Computed values

Q: What does LDA give for Cu1 Mo1 Ti6 (Cmmm)?
A: The density of states within about 0.4 eV of the Fermi level is 1.339 states/eV per atom.

Task: estimate the r2SCAN result for Bi1 Sb1 Sc8 Te6 (Fmm2) (-1% uniaxial strain along [010]).
Answer: density of states within about 0.4 eV of the Fermi level 0.586 states/eV per atom, energy relative to the unstrained cell 0.509 meV/atom and uniaxial stress, positive in tension -0.750 GPa

Task: estimate the r2SCAN result for Cd6STe5 (C2/m).
Answer: density of states within about 0.4 eV of the Fermi level 0.319 states/eV per atom

Q: What does PBEsol give for Cu13 Pd2 (P-1)?
A: The density of states within about 0.4 eV of the Fermi level is 0.325 states/eV per atom.

Task: estimate the r2SCAN result for Al3 Ba1 Cu6 Eu2 (C2/m) (+3.6% biaxial strain in the (010) plane, other dimensions held).
Answer: density of states within about 0.4 eV of the Fermi level 1.277 states/eV per atom, spin polarisation near the Fermi level 63.67 % and largest spin moment on one atom 6.548 μB

Q: What does LDA give for Au9 Mn1 Ti2 (P4/mmm)?
A: The density of states within about 0.4 eV of the Fermi level is 1.089 states/eV per atom, the spin polarisation near the Fermi level is 8.95 % and the largest spin moment on one atom is 4.214 μB.

Q: What does WC give for BaAuAl (Pnma)?
A: The density of states within about 0.4 eV of the Fermi level is 0.589 states/eV per atom.

Q: What does TM give for C2 P2 Ti3 V1 (P-6m2) (P-6m2 order with 15% unlike pairs)?
A: The density of states within about 0.4 eV of the Fermi level is 0.435 states/eV per atom.